Calculated properties

compound, space group, system, functional, remark, result
gas-phase reaction PbF4 → PbF3 + F, -, -, ωB97M(2)//PBE0-D3(BJ), -, bond dissociation enthalpy at 298 K 310.6 kJ/mol
the gas-phase dissociative ionization e⁻ + SnF(dmamp) → Sn(dmamp)⁺ + F + 2 e⁻, -, dmamp: 1-dimethylamino-2-methyl-2-propoxo, B2GP-PLYP-D3(BJ)//ωB97X-D3(BJ), not checked against measurements, "E_th (thermochemical, 0 K) 10.71 eV"
"Si-Cl cleavage in Si(SiH3)3-Cl by F⁻ (halogen-etched Si cluster model, aqueous)", -, "3 additional explicit H₂O, etchant at 1 mol L⁻¹, associative reaction path", r2SCAN-D4/SMD//B3LYP-D4, "this method missed its lab check; no saddle was found, so a constrained structure stands in for it; in ωB97M-V/SMD it lies below a neighboring minimum, so is no barrier from that side", "ΔG‡(TS1) vs. separated reactants (Si–F formation, 25 °C) 29.5 kJ/mol"
h-BN, P63/mmc, Sn on B's site, DD-RSH-CAM, -, "shortest Sn–N bond length, q = +1 1.90 angstrom; displacement of Sn from the lattice site in charge state +1 1.09 angstrom; shortest Sn–N bond length, q = 0 1.96 angstrom; displacement of Sn from the lattice site in charge state 0 0.94 angstrom; shortest Sn–N bond length, q = -1 2.04 angstrom; displacement of Sn from the lattice site in charge state -1 0.82 angstrom"
interstitial O at the θ-CuAl2 (101)[010] symmetric tilt grain boundary, -, solute coverage 4.34 atoms/nm², r2SCAN + Landauer transport, this method missed its lab check on pure metals' clean boundaries; a lower structure of the clean boundary exists, added area-specific resistance vs. the undoped boundary 0.333 fΩ m²; specific resistance 1.00 fΩ m²; mean electron reflection probability 49.5 %; specific Landauer conductance (per unit area) 0.4935 ×10¹⁵ S/m²
dissociative electron attachment to gas-phase CF2BrI yielding CF2Br⁻ + I, -, -, r2SCAN-D4//ωB97X-D3(BJ), not checked against measurements, "E_th (thermochemical, 0 K) -0.19 eV"
gas-phase reaction HfCl(OH)3 → HfCl(OH)2 + OH, -, -, a collision-limit estimate on PBE0-D3(BJ), not checked against measurements, "log10(k∞,max/s⁻¹) at 200 °C -40.6; log10(k∞,max/s⁻¹) at 300 °C -30.6; log10(k∞,max/s⁻¹) at 400 °C -23.5"
gaseous Ta(NtBu)(OH), -, name: (tert-butylimido)(hydroxo)tantalum, ωB97M-V//ωB97X-D3(BJ), spin-contaminated, Ta 6s component of the MO emptied upon vertical ionization 58 %; Ta 5d component of the MO emptied upon vertical ionization 34 %; proportion of the orbital losing an electron on vertical ionization that is not described by the free atoms' occupied shells 6 %; r_rms of the orbital vacated on vertical ionisation 1.7 angstrom
gas-phase reaction Si(CH3)3(N(CH3)2) + Si(NH2)(OSiH3)3 → Si(CH3)3(NHSi(OSiH3)3) + HN(CH3)2, -, second reactant: a molecular model of an amino group on oxide; surface modeled: silicon oxynitride, PW6B95-D3(BJ)//ωB97X-D3(BJ), not checked against measurements, activation enthalpy ΔH‡ at 298 K for the singlet pathway from isolated reactants 99.1 kJ/mol
YRh3Si2, Imma, "r2SCAN structure, axes c < a < b", DFT-PBEsol, -, G/A (ballistic) across (001) 0.148 ×10¹⁵ S/m²; G/A (ballistic) across (100) 0.294 ×10¹⁵ S/m²; G/A (ballistic) across (010) 0.145 ×10¹⁵ S/m²; G/A (ballistic) across (110) 0.255 ×10¹⁵ S/m²; G/A (ballistic) across (101) 0.220 ×10¹⁵ S/m²; G/A (ballistic) across (011) 0.150 ×10¹⁵ S/m²
neutral P atom interacting with a neutral Mn atom in vacuum, -, "state: lowest found, energy reference: free atoms", scalar-relativistic MP2, not checked against measurements, pair interaction energy at an interatomic distance of 1.8 Å 1.111 eV; pair interaction energy at an interatomic distance of 2 Å -0.131 eV
ethylenediamine-assisted hydrolysis of the Si–O bond in Si(OSiH3)F2-OSiH3 (SiO2 cluster model) in aqueous solution, -, "3 additional explicit H₂O, etchant at 1 mol L⁻¹, associative reaction path", ωB97M-V/SMD//B3LYP-D4, this method missed its lab check, electronic energy change from the isolated reactants to intermediate 3 (adduct) -91.8 kJ/mol; electronic energy change from the isolated reactants to the fourth TS (cleavage of the silicon–oxygen bond) -60.9 kJ/mol; electronic energy ΔE of the product complex referenced to the free reactants -92.5 kJ/mol
gaseous CuFCl⁺, -, "triplet, cation of: chlorofluorocopper", ωB97X-D3(BJ), a ground state's spin is unsure, Hirshfeld charge on Cu 0.94 e; Hirshfeld charge on F -0.26 e; Hirshfeld charge on Cl 0.32 e; Hirshfeld ρ_s(Cu) 0.80; Hirshfeld ρ_s(F) 0.25; Hirshfeld ρ_s(Cl) 0.95
a-InGaZnO4 (cooling rate 3 K/ps), -, "O atom (bonded to 2 In, 1 Ga and 1 Zn; 3.08 Å from the defect) at an O vacancy holding two H (charge 0; as two H on metals; the missing O was bonded to 1 In, 1 Ga and 2 Zn; nearest metals Ga at 1.9 Å, Zn at 2.2 Å, In at 2.4 Å, Zn at 2.5 Å and Ga at 3.5 Å)", LAK on r2SCAN geometries, such values missed their lab check; a learned potential made the glass, NQCC C_Q for ¹⁷O -2.22 MHz
the gas-phase reaction [Mg(NH2)2]2 → 2 Mg(NH2)2, -, -, a collision-limit estimate on r2SCAN-D4//PBE0-D3(BJ), not checked against measurements, "log10(k∞,max/s⁻¹) at 200 °C -9.7; log10(k∞,max/s⁻¹) at 300 °C -4.7; log10(k∞,max/s⁻¹) at 400 °C -1.2"
"freestanding HfO2 membrane with (001) faces and 6 cation layers, derived from the antipolar orthorhombic Pbca polymorph", -, "bare slab, Miller indices for a 10.0 × 5.2 × 5.0 Å cell", r2SCAN+rVV10, not checked against measurements, mean d(M–O_2c) at the surface 1.97 angstrom; average Bader charge on surface O atoms bonded to 2 cations -1.22 e; mean d(M–O_3c) at the surface 2.11 angstrom; average Bader charge on surface O atoms bonded to 3 cations -1.30 e; mean d(M–O_4c) at the surface 2.18 angstrom; average Bader charge on surface O atoms bonded to 4 cations -1.33 e
MgO, -, "nearest-neighbor H_i–N_O pair, energetically preferred configuration in each charge state", DFT (r2SCAN), the supercell may bias an open shell's anisotropy; not checked against measurements, "lowest principal value of the defect elastic dipole, q = +1, Fermi energy at the valence-band maximum (expansion positive) 4.4 eV; intermediate principal component of the defect elastic dipole in charge state +1, Fermi energy at the valence-band maximum, positive for a defect that expands the host 5.2 eV; highest elastic dipole principal value for the defect with charge +1, Fermi level at the top of the valence band (expansion positive) 10.5 eV"
indium-doped wurtzite AlN (16.7% of cation sites), -, "biaxially strained (+3%) (0001) film, single Al40In8N48 SQS, coherent polarization reversal through the layered hexagonal phase", DFT (r2SCAN), not checked against measurements, polarization reversal barrier 309.0 meV per formula unit; end-point energy difference of the switching path (final minus initial) at fixed dopant arrangement 0.1 meV per formula unit; half of the polarisation reversal 2P_s along the c-axis 116.9 μC cm⁻²
"unsupported 7-cation-layer slab model of the (01-12) surface of α-Ga2O3 (corundum, R-3c)", -, "bare slab, Miller indices for a 5.0 × 5.0 × 13.4 Å cell", r2SCAN+rVV10, this method missed its lab check, expansion (+) or contraction (−) of the 1–2 cation layer spacing relative to bulk (numbering starts at the face with the higher vacuum level) -7.5 %; expansion (+) or contraction (−) of the 2–3 cation layer spacing relative to bulk (numbering starts at the face with the higher vacuum level) 1.5 %; expansion (+) or contraction (−) of the 3–4 cation layer spacing relative to bulk (numbering starts at the face with the higher vacuum level) -0.4 %; expansion (+) or contraction (−) of the 4–5 cation layer spacing relative to bulk (numbering starts at the face with the higher vacuum level) -1.2 %; expansion (+) or contraction (−) of the 5–6 cation layer spacing relative to bulk (numbering starts at the face with the higher vacuum level) 3.1 %; expansion (+) or contraction (−) of the 6–7 cation layer spacing relative to bulk (numbering starts at the face with the higher vacuum level) -10.2 %
a 4-layer stack of H-MoTe2 in AbA BcB AbA BcB stacking, -, "sites lettered from the bottom, anions in capitals, in an applied vertical field D/ε0, positive upward, atoms held fixed, steps are vacuum above minus below, without the applied field's own drop", r2SCAN+rVV10, not checked against measurements, Δφ (D/ε_0 = 2 V/nm) 4988.9 mV
"HfO2 (polar orthorhombic, Pca2_1) with La on 6.25% of cation sites and O-site vacancies of which 1.56% of O sites are compensating and 3.12% uncompensated", -, "0 GPa, Hf30La2O61 quasirandom supercell, single configuration, single domain, 1-axis on the long axis, 3-axis on the polarization vector as defined from cubic fluorite", r2SCAN+rVV10, not checked against measurements, "piezoelectric strain coefficient d33 -3.0 pm/V; piezoelectric strain coefficient d31 -2.2 pm/V; piezoelectric strain coefficient d32 -2.1 pm/V; piezoelectric strain coefficient d15 -2.4 pm/V; piezoelectric strain coefficient d24 6.5 pm/V; substrate-clamped piezoelectric response d33,f along c -4.44 pm/V"
the reaction 2 Ru(CO)4(g) + 3 SiH3N(CH3)2(g) → Ru2Si3(s) + 3 CH3NCH2(g) + 8 CO(g) + 6 H2(g), -, -, ωB97M(2) with measured sublimation enthalpies and rev-vdW-DF2's formation energy of the solid, the same calculation in ωB97M-V missed its lab check, ΔH(298 K) of reaction 2.43 eV
β-Si3N4(0001) with 6.0 Cl and 6.0 NH per nm², -, "recoil ejection of NH from the surface, recoil: 11.86 eV to whole NH, direction: outward normal, N-Si bonds to surface: 2, depth of group's N below highest atom: 1.88 Å, cell: 1.50 nm², temperature: 0 K, one trajectory", r2SCAN molecular dynamics, -, force on the NH group directed back towards the surface at 4.51 fs 7.29 eV/Å; force on the NH group directed back towards the surface at 9.86 fs 8.25 eV/Å; force on the NH group directed back towards the surface at 17.16 fs 3.90 eV/Å; force on the NH group directed back towards the surface at 27.68 fs 1.47 eV/Å; force on the NH group directed back towards the surface at 42.75 fs 1.71 eV/Å; force on the NH group directed back towards the surface at 85.84 fs -0.21 eV/Å
free-standing (110) slab of monoclinic (P21/c) ZrO2 with 8 cation layers, -, bare 2×1 slab, r2SCAN+rVV10, not checked against measurements; the k-mesh can miss a band edge, average ionization potential of the two surfaces 6.04 eV; EA (average of both surfaces) 1.85 eV; computed bandgap energy (counting any surface states) 4.19 eV